Task: estimate the ωB97M-V//ωB97X-D3(BJ) result for SiFClI⁻ formation by electron attachment to gas-phase SiFCl2I with loss of a neutral chlorine atom (remark: not checked against measurements).
Answer: 0 K thermochemical threshold energy 1.63 eV

Q: What does scalar-relativistic r2SCAN give for an isolated system of one neutral aluminum atom and one neutral calcium atom (lowest electronic state found, spin-unrestricted)?
A: The S² expectation value at an internuclear distance of 1.6 Å is 0.78, the S² expectation value at an internuclear distance of 1.8 Å is 3.76, the S² expectation value at an internuclear distance of 2 Å is 3.76, the S² expectation value at an internuclear distance of 2.2 Å is 3.75, the S² expectation value at an internuclear distance of 2.4 Å is 3.76 and the S² expectation value at an internuclear distance of 2.6 Å is 3.76.

Q: What does RPBE on rescaled rev-vdW-DF2 geometries give for C-doped ferromagnetic Co(0001) (one Co site substituted, 4.0 Å below the surface) (C relaxes off the site) (remark: the same calculation in rev-vdW-DF2 missed its lab check on pure metals)?
A: The E_f(C_Co) referenced to CH4(g) − 2 H2(g) and to FM bulk Co is 3.77 eV.

Q: What does rev-vdW-DF2 give for a single W adatom on chlorinated monoclinic HfO2(-111), with 2.3 terminal Cl and 6.9 bridging Cl per nm² (including any reaction with the surface) (remark: the same calculation in r2SCAN+rVV10 missed its lab check; may include a change of the surface itself; it reacts with the surface, and a lower structure may well be missing)?
A: The E_b = E_slab + E_atom − E_slab+atom is 4.16 eV.

Task: estimate the CCSD(T)//ωB97X-D3(BJ) result for the gas-phase ion-pair formation e⁻ + InH2(OiPr) → InH(OiPr)⁺ + H⁻ + e⁻ (remark: not checked against measurements).
Answer: 0 K thermochemical threshold energy 8.95 eV

Q: What does DFT-r2SCAN give for an O atom (bonded to 1 In, 1 Ga and 1 Zn; 2.97 Å from the defect) at interstitial H (charge -1; as H on metal; nearest metals In at 1.9 Å, In at 2.1 Å, In at 3.0 Å, Zn at 3.3 Å and Ga at 3.6 Å) in amorphous In-Ga-Zn oxide (In:Ga:Zn = 4:2:3) (remark: such values missed their lab check; a learned potential made the glass; usually not the lowest form at this charge; the sign means little, as η is near 1)?
A: The ¹⁷O NMR quadrupolar coupling parameter C_Q is 4.64 MHz and the quadrupole asymmetry parameter η is 0.94.

Task: estimate the RPBE//rev-vdW-DF2 result for the decomposition SiI4* → SiI3* + I* over Ni-terminated δ-Ni2Si(100), indexed with b < a < c (remark: the saddle has no imaginary mode on a rigid slab; the barrier may be too low, as DFT didn't follow the whole path; it probably has a faster way to split; the saddle is mainly another motion than the bond's breaking).
Answer: forward barrier E_a,fwd, referenced to the adsorbed reactant 0.02 eV and saddle-point energy with respect to the gaseous reactant -0.61 eV

Q: What does harmonic transition-state theory on rev-vdW-DF2 give for the reaction CH3CHO* → CH3CO* + H* on Al/Rh-terminated RhAl(110) (remark: this method missed its lab check on barriers)?
A: The base-10 logarithm of the forward reaction rate constant in s⁻¹ at 200 °C is 10.3, the base-10 logarithm of the forward reaction rate constant in s⁻¹ at 300 °C is 10.9, the base-10 logarithm of the forward reaction rate constant in s⁻¹ at 400 °C is 11.3, the log10 of the reverse reaction rate per site in s⁻¹ at unit coverages and 300 °C is 4.8 and the log10 of the fraction of gas-phase collisions with the surface that lead to reaction at 300 °C is 0.0.

Task: estimate the r2SCAN on r2SCAN+rVV10 geometries result for a surface O atom (bonded to H and Si, and to La of the adsorbate; 0.1 Å above the adsorbate-free surface's top heavy atom) beside the adsorbed product of the step La-O-H* + HfCl4 → La-O-HfCl3* + HCl (earlier: LaCp3 binds at O-H and loses Cp as CpH, then H2O replaces the grafted group's Cp with OH, releasing CpH (twice)) on OH-terminated α-cristobalite SiO2(101) bearing 4.9 single Si–OH groups per square nanometer (coverage 0.61 per nm²) (remark: the product may have lower forms).
Answer: ground-state Bader charge of O -1.50 e and Q_Bader of O (final state, incl. core-hole charge) -0.91 e

Q: What does LAK + Boltzmann transport with a constant mean free path give for La2CCl (R-3m) (r2SCAN structure) (remark: the same calculation in r2SCAN missed its lab check; so anisotropic that a polycrystal's value can lie far from the mean)?
A: The n_H(295 K) from the magnitude of the mean Hall coefficient is 1.78 ×10²² cm⁻³ and the Hall mobility at 295 K normalized to a 1 nm mean free path is 1.62 cm² V⁻¹ s⁻¹.

Task: estimate the DFT-r2SCAN result for an O atom (bonded to 1 In, 1 Ga and 1 Zn at 1.87 to 2.09 Å) in a-InGaZnO4 (cooling rate 3 K/ps) (defect-free, quenched sample 5) (remark: such values missed their lab check; a learned potential made the glass).
Answer: ¹⁷O NMR quadrupolar coupling parameter C_Q 2.86 MHz and quadrupole asymmetry parameter η 0.80

Q: What does DFT-PBEsol give for MoSi2 (molybdenum disilicide) (I4/mmm) (C11b structure, in hydrostatic tension)?
A: The negative pressure −P at an average linear strain of 12% is 33.5 GPa and the negative pressure −P at an average linear strain of 14% is 33.0 GPa.

Q: What does DFT-r2SCAN give for N interstitial migration in hexagonal lanthanum oxide (P-3m1) (path: the lowest for long-range travel within one plane, charge -3) (remark: not checked against measurements)?
A: The lowest eigenvalue of the saddle-point elastic dipole tensor relative to the orientation-averaged ground state (positive for lattice expansion) is 3.8 eV, the ΔP_2 (ΔP_1 ≤ ΔP_2 ≤ ΔP_3), principal values of the saddle-point elastic dipole minus the orientation-averaged ground-state dipole, positive = expansive is 11.4 eV and the max. principal value of the migration dipole tensor, transition state minus orientational average of the ground state (> 0 for expansion) is 18.9 eV.

Task: estimate the harmonic transition-state theory on optB88-vdW//rev-vdW-DF2 result for the loss of one CH3CH(CH2)CH3 ligand from Al(CH3CH(CH2)CH3)3Cl* to form Al(CH3CH(CH2)CH3)2Cl* + CH3CH(CH2)CH3* on the aluminum/iridium-terminated IrAl(110) facet (remark: the same calculation in rev-vdW-DF2 missed its lab check on barriers; a bond is so stretched that an adsorbate may be little more than its pieces; the path may not begin at the reactant's pose; DFT didn't follow the whole path).
Answer: base-10 logarithm of the forward reaction rate constant in s⁻¹ at 200 °C 11.8, base-10 logarithm of the forward reaction rate constant in s⁻¹ at 300 °C 12.0 and base-10 logarithm of the forward reaction rate constant in s⁻¹ at 400 °C 12.2

Q: What does transition-state theory on optB88-vdW//r2SCAN+rVV10 give for tricarbonyl(trimethylenemethane)ruthenium adsorbed on a full inhibitor layer of acetic acid (bound by AcOH + OH* → C2H3O2* + H2O; 5.6 per nm²), less one molecule per cell, on Cu2O(100) slab with 5.6 bridge-bonded OH per nm² (native Cu oxide model) (1.43 nm² cell, gas at 10 Pa) (remark: not checked against measurements; with estimated vibrations)?
A: The log10 of the equilibrium fractional coverage by the intact molecule at 250 °C, ignoring reactions is -6.2.

Q: What does HSE06 ΔSCF give for an O atom (bonded to 4 Hf at 2.12 to 2.63 Å; 2.6 Å from the defect's centre; 2.6 Å into the monoclinic HfO2 from the interface) at an O vacancy (charge -1; spin moment 1 μB; 1.5 Å into the monoclinic HfO2 from the interface) in a stack of monoclinic HfO2(001) on amorphous SiO2 (remark: atoms' shifts narrowly missed their lab check; one small model of the interface; the mean of any spin-split line)?
A: The O 1s binding energy shift with respect to the average peak position within the monoclinic HfO2 without the defect is -0.08 eV.

Q: What does DFT-PBEsol give for (11-26)[1-100] STGB in hcp Re (remark: the same calculation in r2SCAN missed its lab check)?
A: The grain boundary energy per unit area is 1.718 J m⁻².

Task: estimate the transition-state theory on HSE06-D3(BJ)//r2SCAN+rVV10 result for the reaction SiCl4(g) → SiCl3* + Cl* (dissociative adsorption) at the two atoms of one dimer (bare Ge and bare Ge) on otherwise H-saturated Si(001)(2×1) (2.36 nm² cell) (remark: r2SCAN+rVV10 missed its lab check on barriers).
Answer: log10 r (r in s⁻¹ per free site), from the gas phase at 1 Torr and 400 °C 1.4, log10 r (r in s⁻¹ per free site), from the gas phase at 1 Torr and 600 °C 1.5, log10 r (r in s⁻¹ per free site), from the gas phase at 1 Torr and 800 °C 1.6, log10 r (r in s⁻¹ per free site), from the gas phase at 1 Torr and 1000 °C 1.7, log10 of the rate constant in s⁻¹ from the adsorbed state at 400 °C 8.1 and log10 of the rate constant in s⁻¹ from the adsorbed state at 600 °C 9.0

Task: estimate the PBEsol + Kubo-Greenwood result for randomly placed Ge atoms on Si sites in CoSi2 (cobalt disilicide) (Fm-3m) (2.9 per 100 lattice sites, or 4% of the Si sites, atoms at rest, averaged over directions) (remark: not checked against measurements; the extrapolation to zero broadening is over 20% unsure; unreliable and perhaps mostly an artifact, as the method gives even the perfect crystal a sizable resistivity).
Answer: residual resistivity ρ_0 1.1 uOhm cm and residual electrical resistivity normalized by defect concentration 0.38 μΩ cm per % of sites

Task: estimate the PBE0-D3(BJ)//ωB97X-D3(BJ) result for the gas-phase reaction CoCp(CO)2 + Si(CH3)(OSiH3)3 → Co(CH3)(CO)2 + Si(OSiH3)3(cyclo[CHCHCHCHCH]) (second reactant: a molecular model of a methyl; surface modeled: a low-k organosilicate) (remark: not checked against measurements).
Answer: enthalpy of reaction at 298 K 209.2 kJ mol⁻¹

Task: estimate the CCSD(T)//ωB97X-D3(BJ) result for gaseous SeO2F2 (name: difluorodioxoselenium).
Answer: AEA 2.65 eV

Q: What does DFT (LDA) give for wurtzite-type BeO with zinc substituted on 4.17% of the cation sites (stress-free, one quasi-random Be46Zn2O48 cell) (remark: not checked against measurements)?
A: The a-axis length is 2.688 Å and the c-axis length is 4.367 Å.

Q: What does DFT-r2SCAN give for 4H-SiC (P63mc) with Sn on 2.78% of the C sites (1.3×10²¹ cm⁻³) (periodic array of neutral dopants, site beside 4 Si (hexagonal), at the undoped r2SCAN lattice, site symmetry 3m, no spin-orbit coupling) (remark: not checked against measurements; another form is close in energy, and other methods may prefer it; the valence band edge is ill-defined)?
A: The calculated mean energy of the second-lowest impurity band in the gap (above the valence band edge) is 0.68 eV, the calculated bottom of the second-lowest impurity band in the gap (above the valence band edge) is 0.47 eV, the calculated top of the second-lowest impurity band in the gap (above the valence band edge) is 1.35 eV, the filling of the second-lowest impurity band in the gap is 100 %, the share on Sn of the second-lowest impurity band in the gap is 33 % and the share on Sn's neighbors of the second-lowest impurity band in the gap is 20 %.

Q: What does ωB97M-V without VV10//ωB97X-D3(BJ) give for gaseous SiMe3(NiPr2) (name: (diisopropylamino)trimethylsilane) (remark: not checked against measurements)?
A: The static electronic polarizability (α_xx + α_yy + α_zz)/3 is 21.5 Å³.